First-principles data

Crystal; System; Functional; Result
initially bare W(110), then modified (added O: 21.2 per nm²); recoil ejection of O from the surface, kick along the outward normal to the O atom, which has 1 O-W bond to the surface and is outermost, 0.85 nm² cell at 0 K, one trajectory after a recoil of 9.18 eV; r2SCAN molecular dynamics; "mag. moment on the O (atomic spheres, 5.41 fs) 0.00 μ_B; mag. moment on the O (atomic spheres, 12.45 fs) 0.94 μ_B; mag. moment on the O (atomic spheres, 21.87 fs) 1.19 μ_B; mag. moment on the O (atomic spheres, 36.22 fs) 1.34 μ_B; mag. moment on the O (atomic spheres, 57.03 fs) 1.43 μ_B"
Ru(0001), with a quarter layer of O in hcp hollows (2×2); recoil ejection of O from the surface, kick 50° from the outward normal at a random open azimuth to the O atom, which has 3 O-Ru bonds to the surface and is outermost, 1.01 nm² cell at 0 K, one trajectory after a recoil of 13.49 eV; r2SCAN molecular dynamics; "mag. moment on the O (atomic spheres, 6.48 fs) 0.00 μ_B; mag. moment on the O (atomic spheres, 14.29 fs) 0.69 μ_B; mag. moment on the O (atomic spheres, 25.42 fs) 1.14 μ_B; mag. moment on the O (atomic spheres, 41.81 fs) 1.38 μ_B; mag. moment on the O (atomic spheres, 60.58 fs) 1.49 μ_B"
bare bixbyite Y2O3(111); recoil ejection of O from the surface, kick along the outward normal to the O atom, which has 3 O-Y bonds to the surface and is outermost, 1.94 nm² cell at 0 K, one trajectory after a recoil of 10.19 eV; r2SCAN molecular dynamics; "mag. moment on the O (atomic spheres, 4.94 fs) 0.00 μ_B; mag. moment on the O (atomic spheres, 10.41 fs) 0.00 μ_B; mag. moment on the O (atomic spheres, 15.8 fs) 0.00 μ_B; mag. moment on the O (atomic spheres, 23.86 fs) 0.72 μ_B; mag. moment on the O (atomic spheres, 33.86 fs) 0.99 μ_B; mag. moment on the O (atomic spheres, 43.33 fs) 1.06 μ_B"
Si₀.₅Ge₀.₅(100)-2×1:H (one per dimer atom) + O (3.3 per nm²); recoil ejection of O from the surface, kick along the outward normal to the O atom, which has 2 O-Si bonds to the surface and lies 1.36 Å below the highest atom, 1.22 nm² cell at 0 K, one trajectory after a recoil of 12.35 eV; r2SCAN molecular dynamics; "mag. moment on the O (atomic spheres, 4.53 fs) 0.00 μ_B; mag. moment on the O (atomic spheres, 9.65 fs) 0.00 μ_B; mag. moment on the O (atomic spheres, 14.75 fs) 0.50 μ_B; mag. moment on the O (atomic spheres, 22.11 fs) 0.99 μ_B; mag. moment on the O (atomic spheres, 30.63 fs) 1.04 μ_B; mag. moment on the O (atomic spheres, 42.92 fs) 1.21 μ_B"